Calculated properties

Zr3Se (I-4) by r²SCAN => ΔH_f -0.78 eV/atom
Nb2WSe6 (C2/m) by r2SCAN+rVV10 => electric field gradient V_zz at Nb -6.91 ×10²¹ V/m², η_Q(Nb) 0.09, absolute value of the nuclear quadrupole coupling constant of niobium 53.5 MHz, frequency of the uppermost Nb NQR line 8.90 MHz, electric field gradient V_zz at W -19.5 ×10²¹ V/m², η_Q(W) 0.65
YMo3B7 (Pnma) by r²SCAN => unscreened Drude plasma energy 2.85 eV, minimum principal-axis bare plasma energy ħω_p,min 2.33 eV, lowest bulk plasmon energy 22.07 eV, solar absorptance of an opaque sample 45 %, luminous transmittance of a 10 nm thick film 21 %, width of the hyperbolic region 0.00 eV
C14H10F3NO (P-1) by r2SCAN+rVV10 => mean Bader atomic volume of carbon 9.6 Å^3, mean Bader atomic volume of hydrogen 5.5 Å^3, mean Bader atomic volume of oxygen 18.0 Å^3, mean Bader atomic volume of nitrogen 13.6 Å^3, mean Bader atomic volume of fluorine 14.8 Å^3
LiY2Os (Fm-3m) by r²SCAN => CIELAB lightness L* 76, CIE 1976 a* coordinate -1, b* 6, CIELAB chroma C* 6
LiVO(CO3) (P21/c) by r2SCAN+U shifted to the HSE06 gap => long-wavelength limit of the optical refractive index n_∞ 1.86, high-frequency dielectric constant ε_∞ 3.45, refractive index at 589 nm 1.92, zero-frequency electronic birefringence Δn(0) 0.107, double refraction for 589 nm light 0.103, V_d 14
Ba4Y2Cu5PdO14 (Fmmm) by r2SCAN+U => Ba 5p PDOS per atom integrated over occupied states 5.9, centroid of the occupied Ba 5p PDOS (E_F = 0) -11.01 eV, Y 4d PDOS per atom integrated over occupied states 1.2, centroid of the occupied Y 4d PDOS (E_F = 0) -3.22 eV, Cu 3d PDOS per atom integrated over occupied states 9.2, centroid of the occupied Cu 3d PDOS (E_F = 0) -3.89 eV
Cs3Eu2I2Br5 (I4/mmm) by r2SCAN+rVV10 => m_e* in the ab plane 0.40 m_e
BiPdSe (P213) by r²SCAN => unscreened Drude plasma energy 2.85 eV, solar absorptance of an opaque sample 46 %, luminous transmittance of a 10 nm thick film 25 %, absorptive part ε_2 of the interband dielectric function averaged from 800 to 2500 nm 32
Ca3N2 (Ia-3) by r²SCAN => bulk-to-shear modulus ratio 2.02, longitudinal acoustic velocity 6.75 km/s, shear wave velocity 3.69 km/s, average sound speed v_avg 4.11 km/s, Debye temperature 463 K, minimum lattice thermal conductivity κ_min 1.1 W/m·K
NiIr5 (Cmmm) by r²SCAN => unsigned on-site spin magnetic moment (Ni, w/ SOC) 0.57 Bohr magnetons, total spin moment (SOC included) 1.09 μB per formula unit
CaPaV2O8 (I-4m2) by r²SCAN => plasma frequency ω_p 0.69 eV, rms band velocity at the Fermi level 0.91 ×10⁵ m/s, ρ·λ 106 ×10⁻¹⁶ Ω m², smallest intraband plasma frequency 0.68 eV, ω_p,max 0.70 eV, ρλ along the most favorable axis 98.0 ×10⁻¹⁶ Ω m²
CsHf2Br9 (P2/c) by r2SCAN+rVV10 => compression modulus 13 GPa
ScPdZn (P-62m) by r²SCAN => real part ε_1 of the complex permittivity for 633 nm light -8.1, absorptive part ε_2 of the complex permittivity for 633 nm light 18
CoPd2Te2 (Ibam) by r²SCAN => hydrostatic bulk modulus 96.1 GPa
CaAu5Si2 (Immm) by r²SCAN => calculated band-gap energy 0.00 eV